RhBr₃ (rhodium(III) bromide) (C2/m, #12) / HSE06+D3 (remark: without LO-TO splitting) / highest phonon wavenumber at q = 0 (without LO–TO splitting) 271 cm^-1